Calculated properties

* L12 Pt₃Ag, (110)-plane biaxial strain: +1.5%, cell clamped out of plane: GGA-PBEsol (remark: without LO-TO splitting) highest phonon wavenumber at q = 0 (without LO–TO splitting) 195 cm⁻¹
* Co₃Cu (P6̄m2, No. 187): GGA-PBEsol (remark: without LO-TO splitting) highest phonon wavenumber at q = 0 (without LO–TO splitting) 303 cm⁻¹